Compound, Space group, Theory, Result
Ca1 In2 La1, I4/mmm, DFT (PBEsol), crystal density 5.965 g/cm3; mean NN distance 3.227 angstrom; lattice constant a 7.194 angstrom; lattice parameter c 8.790 angstrom; mean separation ⟨d⟩ between calcium and its 12 closest neighbors 3.474 angstrom; mean separation ⟨d⟩ between lanthanum and its 12 closest neighbors 3.462 angstrom
Al2 Co1 Fe2, C2/m, DFT (PBE), crystal density 6.014 g/cm3; mean NN distance 2.462 angstrom; mean separation ⟨d⟩ between iron and its 8 closest neighbors 2.503 angstrom; mean separation ⟨d⟩ between aluminum and its 8 closest neighbors 2.563 angstrom